DFT results

| formula | system | method | remark | apparent activation energy relative to the separated reactants [eV] | E$_{TS}$ − E$_{IS}$, with the adsorbed state as initial state (IS) [eV] | reaction energy with the products still adsorbed, referenced to the separated reactants [eV] | overall energy change of reaction from isolated reactants to isolated products [eV] |
|---|---|---|---|---|---|---|---|
| OH-terminated amorphous SiO$_{2}$ (4.1 OH nm⁻²) | reaction O-[C4H12NSi]* + Hf(NMe2)4 → O-Hf(NMe2)3* + [C4H12NSi]NMe2 (Hf(NMe2)4 = tetrakis(dimethylamido)hafnium) at a full inhibitor layer of bis(dimethylamino)dimethylsilane (bound by SiMe2(NMe2)2 + H* → SiC4H12N* + C2H7N; 2.1 per nm²), less one molecule per cell,, 1.45 nm² supercell | HSE06-D3(BJ)//r2SCAN+rVV10 | not checked against measurements; one patch of a glass that a learned potential made; the reference layer relaxed to a lower form; the slab has a lower form | 0.83 | 1.74 | -0.81 | -0.42 |